Computed values

We ran PBEsol on V(Ni)^{×} in Fe3NiSi4 [R3, no. 146] (32-atom supercell, elemental reference states) and found that its E_form is 1.40 eV.
When V(Si)^{×} (site 3 of 7) in TaTi7Si7Ge [Pm, no. 6] (32-atom simulation cell) is calculated with PBEsol, the mean density of states in a window of roughly ±0.4 eV centred on EF is 0.661 states/eV per atom.
We ran r2SCAN on Hf2GaSi2 [C2/m] (remark: doubtful) and found that its lattice constant b is 5.798 angstrom.
We ran AM05 on Ta substituting for Sc in ScNi2P2 [P-3m1] (1 in 6) (remark: doubtful: it includes the strain energy of another functional's geometry) and found that its substitution energy E_sub is 1.22 eV.
We ran r2SCAN on NbSn2S4Se2 [C2/m, no. 12] and found that its mean density of states in a window of roughly ±0.4 eV centred on EF is 0.280 states/eV per atom.
We ran r²SCAN+D3(BJ) on a sheet of HfTaSe2Te2 [Cm] (1 layer) and found that its mean nearest-neighbour distance is 2.681 angstrom, its vertical height h between the lowest and highest atoms is 3.399 angstrom, its cell length a is 3.717 angstrom and its lattice constant b is 6.447 angstrom.
We ran HSEsol on Cu(i)^{×} in TaWSSe3 [P-3m1, no. 164] (36-atom simulation cell) and found that its mean density of states in a window of roughly ±0.4 eV centred on EF is 0.303 states/eV per atom.
We ran PBEsol on Ni(Pt) (site 4 of 4) in La7RuPt4 [Cm, no. 8] (1/12 substitution) and found that its mean density of states in a window of roughly ±0.4 eV centred on EF is 0.750 states/eV per atom.